1. CH3 adsorbed on a CoSi2(111) slab, Si-terminated and precovered with 4.0 Cp per nm², 1.49 nm² cell: rev-vdW-DF2 (remark: the layer has a lower arrangement that the search missed) net adsorbate charge (Bader partitioning of the electron density) -0.65 e, change in work function due to adsorption -0.03 eV, upper end of the adsorbate's harmonic vibrational spectrum 3029 cm^-1
2. Si(OEt)4 adsorbed on fluorinated bixbyite Y2O3(111), with 3.1 bridging F per nm², coverage 0.52 per nm², intact: rev-vdW-DF2//r2SCAN+rVV10 (remark: not checked against measurements) adsorption energy, defined as E(adsorbate/surface) − E(surface) − E(free adsorbate) -2.12 eV
3. cubic In2O3, nitrogen replacing oxygen paired with magnesium replacing indium, in its lowest form at each charge: HSE06 (remark: not checked against measurements) transition level ε(2+/1+) measured from the VBM 1.93 eV, pressure dependence of the (+2/+1) level above E_V, d(E_T − E_V)/dP -29 meV/GPa, pressure coefficient of E_C − ε(+2/+1) 66 meV/GPa
4. aqueous cleavage of the Si-N bond of the silicon oxynitride cluster model Si(OSiH3)2(NH2)-NHSiH3 by HF2⁻ with NH4⁺, 3 further explicit waters, etchant at 1 mol/L, its parts already together, associative path: ωB97M-V/C-PCM//B3LYP-D4 (remark: this method missed its lab check) free energy of the pre-reaction complex with respect to the isolated reactants at 25 °C 41.3 kJ mol⁻¹, ΔG‡(TS1) vs. separated reactants (Si–F formation, 25 °C) 48.2 kJ mol⁻¹, free-energy difference at 25 °C (first intermediate, an adduct, minus separated reactants) -15.6 kJ mol⁻¹, ΔG of TS2 vs. separated reactants (Si–F formation, 25 °C) 20.8 kJ mol⁻¹, relative Gibbs energy of the adduct INT2 (25 °C, separated reactants as zero) -17.8 kJ mol⁻¹, Gibbs free energy of TS3 (H transfer) relative to the separated reactants at 25 °C -4.1 kJ mol⁻¹
5. clean Ir(111), Cl atom (bonded to Ge, and to Ir of the surface; one of 3 alike) of intact adsorbed GeCl4, coverage 0.98 per nm²: PBEsol ΔSCF on r2SCAN+rVV10 geometries (remark: its lab check passed, but had no case like this; partly dissociated, with a bond stretched by over 18%; at best metastable, as a reacted form is lower) Cl 2p3/2 core-level binding energy (CLBE, Fermi-level reference, aligned to one measured peak) 197.93 eV
6. TiN(001)/monoclinic ZrO2(010)/TiN(001) capacitor, O atom (bonded to 1 Al at 1.89 Å, 3 Zr at 2.19 to 2.38 Å and 1 Ti at 2.23 Å; bonded to the added Al; 2.2 Å into the monoclinic ZrO2(010) from the electrode's outer plane) at Al on N's site (2.4 Å into the monoclinic ZrO2(010) from the electrode's outer plane) in a stack: PBEsol ΔSCF on r2SCAN geometries (remark: atoms' shifts narrowly missed their lab check; one small model of the interface; the stack has a lower, rebuilt form; includes a wider rearrangement of the stack; atoms move off their sites; the stack's own moments are left out; the oxide's binding energies are probably too high) O 1s XPS peak position in binding energy (E_F = 0, calibrated to one measured peak) 531.85 eV
7. near-interface V_As in a pseudomorphic In0.5Ga0.5P/GaAs(001) heterostructure, 7.7 Å into the GaAs from interface 1, at a site bonded to 4 Ga: TASK (remark: one site in one model; a metastable level in HSE06; the defect moves or rebonds away from this site; not converged with the cell's size; the same calculation in HSE06 missed its lab check) thermodynamic charge transition level ε(-1/-2) referenced to the GaAs valence band maximum 1.01 eV, thermodynamic charge transition level ε(-2/-3) referenced to the GaAs valence band maximum 0.58 eV
8. a-In–Ga–Zn–O with cation ratio In:Ga:Zn = 2:1:2, O atom (bonded to 1 Ga and 3 Zn; 3.97 Å from the defect) at an O vacancy holding one H (charge +1; as H on metal; the missing O was bonded to 1 In and 3 Zn; nearest metals Zn at 1.9 Å, Zn at 2.3 Å, Zn at 2.5 Å, In at 2.8 Å and Zn at 3.8 Å): HSE06 on r2SCAN geometries (remark: such values missed their lab check; a learned potential made the glass) electric quadrupole coupling constant C_Q of the O-17 nucleus 1.74 MHz
9. bromine-modified silicon (100) (starting surface: clean, p(2×2) asymmetric dimers, amount added: 1.7 atoms/nm²), recoil ejection of SiBr from the surface, kick along the outward normal to the group SiBr as a whole, which has 3 Si-Si bonds to the surface and whose Si lies 2.08 Å below the highest atom, 1.18 nm² cell at 0 K, one trajectory after a recoil of 16.93 eV: r2SCAN molecular dynamics net spin moment inside the atomic spheres of the SiBr at 77.82 fs 0.25 μB, net spin moment inside the atomic spheres of the SiBr at 91.34 fs 0.28 μB, net spin moment inside the atomic spheres of the SiBr at 104.44 fs 0.30 μB
10. amorphous ternary oxide containing indium and zinc in a mole ratio of 5 to 1, In atom (bonded to 6 O; 3.71 Å from the defect) at interstitial H (charge -1; as a hydroxyl; nearest metals Zn at 2.5 Å, In at 2.7 Å, In at 2.9 Å, In at 2.9 Å and In at 3.1 Å): r2SCAN (remark: not checked against measurements; a learned potential made the glass; it may ionize in a larger cell; metals trap two of the electrons, and in HSE06 such forms are almost never as stable as charge +1; includes a lasting rearrangement of the glass; without the cell's charged background, about 0.2 eV higher per unit of positive charge; with the core hole its sign may differ) In 1s XPS binding energy shift (initial-state approximation) referenced to the mean of all In sites in the defect-free film 0.03 eV, ΔE_B(In 1s, initial state) with respect to the same site in the defect-free cell -0.03 eV
11. V_O with 2 N substituting for 2 adjacent O, near the amorphous HfO2/amorphous SiO2 interface, 0.3 Å into the amorphous HfO2 from interface 1: HISS (remark: one site in one model; shallow levels aren't counted; involves a charge at which two N have bonded as N2 or its anion; the defect moves or rebonds away from this site; includes a wider rearrangement of the stack) stable charge state q at E_F = E_V (amorphous HfO2) 6 e, q(E_F = E_CBM), a-HfO2 -2 e
12. (101) surface of α-cristobalite SiO2 with 4.9 Q³ silanols/nm², band of the O-H stretch of weakly hydrogen-bonded OH bonded to Si (mixed with the O-H stretch of OH bonded to Si; one mode per cell) at the reacting site after the step B-O-H* + HfCl4 → B-O-HfCl3* + HCl (earlier: BCl3 binds at O-H and loses Cl as HCl, then H2O replaces the grafted group's Cl with OH, releasing HCl (twice)), 1.6 nm² cell: PBEsol (remark: the product may have lower forms) average interatomic distance in the bonds that stretch 0.980 Å